Simulation summary

YVO3 [#14] | r2SCAN+U shifted to the HSE06 gap | static refractive index n(0) 2.15 | electronic contribution to the dielectric constant 4.62 | refractive index at 589 nm 2.23 | birefringence Δn at long wavelengths 0.102 | Δn at 589 nm 0.180 | Abbe no. 14
CaCuPtO4 [#15] | r2SCAN shifted to the HSE06 gap | static refractive index n(0) 2.25 | electronic contribution to the dielectric constant 5.06 | refractive index at 589 nm 2.34 | birefringence Δn at long wavelengths 0.158 | Δn at 589 nm 0.185 | Abbe no. 16
Mn2P5O16 [#13] | r2SCAN+U shifted to the HSE06 gap | static refractive index n(0) 3.23 | electronic contribution to the dielectric constant 14.1
Ra2AmTaO6 [#148] | r2SCAN shifted to the HSE06 gap | static refractive index n(0) 2.03 | electronic contribution to the dielectric constant 4.11 | refractive index at 589 nm 2.08 | birefringence Δn at long wavelengths 0.002 | Δn at 589 nm 0.006 | Abbe no. 21